Computed values

low-density amorphous structure of InGaZnO4 at 4.75 grams per cubic centimetre, H atom (no metal; nearest O at 2.91 and 3.33 Å; H at 0.747 Å) at an O vacancy holding two H (charge +1; as H2; the missing O was bonded to 1 Ga and 2 Zn; nearest metals Ga at 1.8 Å, Zn at 2.6 Å, Zn at 2.8 Å, In at 3.1 Å and Ga at 3.7 Å) | HSE06 on r2SCAN geometries (remark: not checked against measurements; a learned potential made the glass; the structure isn't a minimum in HSE06; this form is never the stable one in HSE06) | isotropic part of the ¹H hyperfine tensor: 2.6 MHz | principal hyperfine parameter A_ii of ¹H (smallest in magnitude): 1.0 MHz | ¹H A-tensor principal value (middle by absolute value): 1.5 MHz | principal ¹H hyperfine coupling constant of greatest magnitude: 5.3 MHz